First-principles data

DFT (r2SCAN) run on LaCo2Ga2B (P4/mmm) finished: La atomic magnetic moment μ(La) = 0.04 Bohr magnetons, Co atomic magnetic moment μ(Co) = 0.91 Bohr magnetons, B atomic magnetic moment μ(B) = -0.04 Bohr magnetons
DFT (r2SCAN) run on EuAl2Si2O8 (P-3) finished: Eu atomic magnetic moment μ(Eu) = 6.83 Bohr magnetons
r2SCAN+rVV10 run on PaZrBr5 (P21/m, no. 11) finished: Pa atomic magnetic moment μ(Pa) = 1.44 Bohr magnetons, Zr atomic magnetic moment μ(Zr) = -0.07 Bohr magnetons
r2SCAN+U run on RbPu(AsO4)2 (C2/m) finished: Pu atomic magnetic moment μ(Pu) = 2.80 Bohr magnetons
r2SCAN+rVV10 run on La10Bi3Sb3 (P-62m, no. 189) finished: Bi atomic magnetic moment μ(Bi) = -0.03 Bohr magnetons
r2SCAN+rVV10 run on EuPo (Fm-3m) finished: Eu atomic magnetic moment μ(Eu) = 6.92 Bohr magnetons, Po atomic magnetic moment μ(Po) = -0.07 Bohr magnetons
r2SCAN+U run on AcCoOsO6 (P312, no. 149) finished: Co atomic magnetic moment μ(Co) = 0.04 Bohr magnetons, Os atomic magnetic moment μ(Os) = 0.86 Bohr magnetons
DFT (r2SCAN) run on K2AuTeO6 (C2/m, no. 12) finished: Au atomic magnetic moment μ(Au) = 0.13 Bohr magnetons
DFT (r2SCAN) run on Mn2TiGa (P4/mmm, no. 123) finished: Mn atomic magnetic moment μ(Mn) = 2.63 Bohr magnetons, Ti atomic magnetic moment μ(Ti) = -1.11 Bohr magnetons, Ga atomic magnetic moment μ(Ga) = -0.13 Bohr magnetons
r2SCAN+rVV10 run on SrGa2PaI8 (P2/m, no. 10) finished: Pa atomic magnetic moment μ(Pa) = 1.04 Bohr magnetons
DFT (r2SCAN) run on CrCoIr2 (Cmcm, no. 63) finished: Cr atomic magnetic moment μ(Cr) = -2.53 Bohr magnetons, Co atomic magnetic moment μ(Co) = 2.01 Bohr magnetons, Ir atomic magnetic moment μ(Ir) = 0.55 Bohr magnetons
r2SCAN+U+rVV10 run on GdCrCl6 (C2) finished: Gd atomic magnetic moment μ(Gd) = 6.94 Bohr magnetons, Cr atomic magnetic moment μ(Cr) = -2.74 Bohr magnetons
r2SCAN+U run on neptunium(III) fluoride (P63/mmc, no. 194) finished: Np atomic magnetic moment μ(Np) = 3.52 Bohr magnetons
DFT (r2SCAN) run on Cr4MnAl (P4/mmm, no. 123) finished: Mn atomic magnetic moment μ(Mn) = 3.65 Bohr magnetons, Al atomic magnetic moment μ(Al) = -0.08 Bohr magnetons
r2SCAN+U run on BiNiO4 (I41md, no. 109) finished: Ni atomic magnetic moment μ(Ni) = 1.17 Bohr magnetons
DFT (r2SCAN) run on V2Fe3Ni3 (Pmmm, no. 47) finished: V atomic magnetic moment μ(V) = -1.59 Bohr magnetons
DFT (r2SCAN) run on Sc6Mg2Fe (Amm2) finished: Mg atomic magnetic moment μ(Mg) = -0.08 Bohr magnetons, Fe atomic magnetic moment μ(Fe) = 2.13 Bohr magnetons
DFT (r2SCAN) run on Sr2InPuO6 (P21/c) finished: Pu atomic magnetic moment μ(Pu) = 2.75 Bohr magnetons
DFT (r2SCAN) run on V2FePt2 (C2/m) finished: V atomic magnetic moment μ(V) = 1.46 Bohr magnetons, Fe atomic magnetic moment μ(Fe) = -2.89 Bohr magnetons, Pt atomic magnetic moment μ(Pt) = -0.05 Bohr magnetons
r2SCAN+U run on CoGe2F6 (C2/c) finished: Co atomic magnetic moment μ(Co) = 2.65 Bohr magnetons
r2SCAN+U+rVV10 run on Ag3MoBr2Cl6 (C2/m) finished: Mo atomic magnetic moment μ(Mo) = 1.98 Bohr magnetons, Br atomic magnetic moment μ(Br) = -0.22 Bohr magnetons
DFT (r2SCAN) run on LiAgIrF6 (C2/c, no. 15) finished: Ag atomic magnetic moment μ(Ag) = 0.06 Bohr magnetons, Ir atomic magnetic moment μ(Ir) = 0.47 Bohr magnetons
DFT (r2SCAN) run on Am3TaO6Cl3 (P63/m, no. 176) finished: Am atomic magnetic moment μ(Am) = 5.26 Bohr magnetons, O atomic magnetic moment μ(O) = -0.07 Bohr magnetons
DFT (r2SCAN) run on Fe3IrPd12 (P4/mmm, no. 123) finished: Ir atomic magnetic moment μ(Ir) = 1.04 Bohr magnetons